r2SCAN+rVV10 predicts that C10H16BrCuN4S2 (C2/c, #15) has an electron DOS mass mde of 4.6 m₀, a conduction-band effective DOS at 300 K of 2.5e+20 per cm³, a splitting between the lowest and second-lowest conduction bands of 0.08 eV, a hole effective mass mh* of 15 m₀, a density of states effective mass of holes of 16 m₀ and a valence-band effective DOS at 300 K of 1.6e+21 per cm³.

r2SCAN gives Ag3Mg2USe6 (C2/m) an electron DOS mass mde of 2.8 m₀, a conduction-band effective DOS at 300 K of 1.2e+20 per cm³, an E(next same-spin CB) − E(lowest CB) of 0.02 eV, a hole effective mass mh* of 1.1 m₀, a density of states effective mass of holes of 3.0 m₀ and a valence-band effective DOS at 300 K of 1.3e+20 per cm³.

r2SCAN+rVV10 predicts that Mo3Se4S2 (P3m1) has an electron DOS mass mde of 1.4 m₀, a conduction-band effective DOS at 300 K of 4.3e+19 per cm³, a splitting between the lowest and second-lowest conduction bands of 0.91 eV, a hole effective mass mh* of 1.2 m₀, a density of states effective mass of holes of 1.1 m₀ and a valence-band effective DOS at 300 K of 2.8e+19 per cm³.

r2SCAN+U gives BiFeO3 (R-3) an electron DOS mass mde of 7.0 m₀, a conduction-band effective DOS at 300 K of 4.7e+20 per cm³, an E(next same-spin CB) − E(lowest CB) of 0.02 eV, a hole effective mass mh* of 5.1 m₀, a density of states effective mass of holes of 5.8 m₀ and a valence-band effective DOS at 300 K of 3.5e+20 per cm³.

r2SCAN gives WTe3O12 (P-1, #2) an electron DOS mass mde of 0.90 m₀, a conduction-band effective DOS at 300 K of 2.2e+19 per cm³, a splitting between the lowest and second-lowest conduction bands of 0.72 eV, a hole effective mass mh* of 4.1 m₀, a density of states effective mass of holes of 9.3 m₀ and a valence-band effective DOS at 300 K of 7.1e+20 per cm³.

r2SCAN+rVV10 gives Cs3Gd2Cl9 (P-3m1, #164) an electron DOS mass mde of 35 m₀, a conduction-band effective DOS at 300 K of 5.2e+21 per cm³, an E(next same-spin CB) − E(lowest CB) of 0.04 eV, a hole effective mass mh* of 2.8 m₀, a density of states effective mass of holes of 7.7 m₀ and a valence-band effective DOS at 300 K of 5.3e+20 per cm³.

r2SCAN predicts that Sr3Ag2Sc2O5S2 (I4/mmm) has an electron DOS mass mde of 0.55 m₀, a conduction-band effective DOS at 300 K of 1e+19 per cm³, a splitting between the lowest and second-lowest conduction bands of 1.98 eV, a hole effective mass mh* of 1.3 m₀, a density of states effective mass of holes of 3.8 m₀ and a valence-band effective DOS at 300 K of 1.8e+20 per cm³.

r2SCAN+U predicts that Na2Ni(PO4)F (P21/c, #14) has an electron DOS mass mde of 16 m₀, a conduction-band effective DOS at 300 K of 1.6e+21 per cm³, an E(next same-spin CB) − E(lowest CB) of 0.00 eV, an energy offset to the CBM of the other spin channel of 0.73 eV, a hole effective mass mh* of 5.9 m₀ and a density of states effective mass of holes of 3.3 m₀.

r2SCAN gives RbScAs2O7 (P21/c, #14) an electron DOS mass mde of 0.60 m₀, a conduction-band effective DOS at 300 K of 1.2e+19 per cm³, a splitting between the lowest and second-lowest conduction bands of 0.49 eV, a hole effective mass mh* of 5.8 m₀, a density of states effective mass of holes of 5.8 m₀ and a valence-band effective DOS at 300 K of 3.5e+20 per cm³.

r2SCAN predicts that BaTmNpO6 (P-31c) has an electron DOS mass mde of 30 m₀, a conduction-band effective DOS at 300 K of 4.1e+21 per cm³, a splitting between the lowest and second-lowest conduction bands of 0.00 eV, a hole effective mass mh* of 4.4 m₀, a density of states effective mass of holes of 6.3 m₀ and a valence-band effective DOS at 300 K of 4e+20 per cm³.

r2SCAN gives LiSi2N3 (Cmc21, #36) an electron DOS mass mde of 1.0 m₀, a conduction-band effective DOS at 300 K of 2.6e+19 per cm³, a splitting between the lowest and second-lowest conduction bands of 0.09 eV, a hole effective mass mh* of 2.0 m₀, a density of states effective mass of holes of 5.9 m₀ and a valence-band effective DOS at 300 K of 3.6e+20 per cm³.

r2SCAN+rVV10 gives C2H2Cs2N10 (P212121) an electron DOS mass mde of 5.4 m₀, a conduction-band effective DOS at 300 K of 3.2e+20 per cm³, a splitting between the lowest and second-lowest conduction bands of 0.00 eV, a hole effective mass mh* of 29 m₀, a density of states effective mass of holes of 16 m₀ and a valence-band effective DOS at 300 K of 1.6e+21 per cm³.

r2SCAN gives Rb2PbPdF6 (Fm-3m, #225) an electron DOS mass mde of 19 m₀, a conduction-band effective DOS at 300 K of 2.1e+21 per cm³, an E(next same-spin CB) − E(lowest CB) of 0.00 eV, a hole effective mass mh* of 0.86 m₀, a density of states effective mass of holes of 1.7 m₀ and a valence-band effective DOS at 300 K of 5.8e+19 per cm³.

r2SCAN predicts that K4Cm2(CO3)3F4 (C2, #5) has an electron DOS mass mde of 37 m₀, a conduction-band effective DOS at 300 K of 5.6e+21 per cm³, an E(next same-spin CB) − E(lowest CB) of 0.01 eV, a hole effective mass mh* of 8.7 m₀, a density of states effective mass of holes of 11 m₀ and a valence-band effective DOS at 300 K of 9e+20 per cm³.

r2SCAN+U+rVV10 gives MgFeCl5 (C2/c) an electron DOS mass mde of 21 m₀, a conduction-band effective DOS at 300 K of 2.4e+21 per cm³, an E(next same-spin CB) − E(lowest CB) of 0.00 eV, a hole effective mass mh* of 11 m₀, a density of states effective mass of holes of 12 m₀ and a valence-band effective DOS at 300 K of 1e+21 per cm³.

r2SCAN+rVV10 gives KNaMgTe2 (I-4m2) an electron DOS mass mde of 0.23 m₀, a conduction-band effective DOS at 300 K of 2.8e+18 per cm³, a splitting between the lowest and second-lowest conduction bands of 0.77 eV, a hole effective mass mh* of 0.79 m₀, a density of states effective mass of holes of 2.4 m₀ and a valence-band effective DOS at 300 K of 9.4e+19 per cm³.

r2SCAN+rVV10 predicts that AcIBr2 (Cmcm, #63) has an electron DOS mass mde of 0.59 m₀, a conduction-band effective DOS at 300 K of 1.1e+19 per cm³, a splitting between the lowest and second-lowest conduction bands of 0.83 eV, a hole effective mass mh* of 1.2 m₀, a density of states effective mass of holes of 1.5 m₀ and a valence-band effective DOS at 300 K of 4.4e+19 per cm³.

r2SCAN gives K2NiP2 (Cmcm) an electron DOS mass mde of 4.6 m₀, a conduction-band effective DOS at 300 K of 2.5e+20 per cm³, a splitting between the lowest and second-lowest conduction bands of 0.00 eV, a hole effective mass mh* of 1.2 m₀, a density of states effective mass of holes of 7.1 m₀ and a valence-band effective DOS at 300 K of 4.7e+20 per cm³.

r2SCAN gives LiY5S8 (I-4, #82) an electron DOS mass mde of 0.73 m₀, a conduction-band effective DOS at 300 K of 1.6e+19 per cm³, a splitting between the lowest and second-lowest conduction bands of 0.15 eV, a hole effective mass mh* of 1.1 m₀, a density of states effective mass of holes of 2.8 m₀ and a valence-band effective DOS at 300 K of 1.2e+20 per cm³.

r2SCAN+rVV10 gives Cs3KPo2O6 (P-3m1, #164) an electron DOS mass mde of 2.2 m₀, a conduction-band effective DOS at 300 K of 8e+19 per cm³, a splitting between the lowest and second-lowest conduction bands of 0.63 eV, a hole effective mass mh* of 6.8 m₀, a density of states effective mass of holes of 9.5 m₀ and a valence-band effective DOS at 300 K of 7.4e+20 per cm³.

r2SCAN predicts that CsPb2NpO6 (R3) has an electron DOS mass mde of 36 m₀, a conduction-band effective DOS at 300 K of 5.5e+21 per cm³, a splitting between the lowest and second-lowest conduction bands of 0.80 eV, a hole effective mass mh* of 1.7 m₀, a density of states effective mass of holes of 7.3 m₀ and a valence-band effective DOS at 300 K of 5e+20 per cm³.

r2SCAN+rVV10 predicts that C10H16CdN2O4S4 (P-1, #2) has an electron DOS mass mde of 8.2 m₀, a conduction-band effective DOS at 300 K of 5.9e+20 per cm³, a splitting between the lowest and second-lowest conduction bands of 0.49 eV, a hole effective mass mh* of 3.2 m₀, a density of states effective mass of holes of 5.1 m₀ and a valence-band effective DOS at 300 K of 2.9e+20 per cm³.

r2SCAN+U gives KPbMoF6 (P-31c) an electron DOS mass mde of 2.9 m₀, a conduction-band effective DOS at 300 K of 1.3e+20 per cm³, an E(next same-spin CB) − E(lowest CB) of 0.20 eV, an energy offset to the CBM of the other spin channel of 0.06 eV, a hole effective mass mh* of 37 m₀ and a density of states effective mass of holes of 19 m₀.

r2SCAN gives cubic hafnium tungstate an electron DOS mass mde of 11 m₀, a conduction-band effective DOS at 300 K of 9.3e+20 per cm³, a splitting between the lowest and second-lowest conduction bands of 0.00 eV, a hole effective mass mh* of 7.2 m₀, a density of states effective mass of holes of 11 m₀ and a valence-band effective DOS at 300 K of 9.6e+20 per cm³.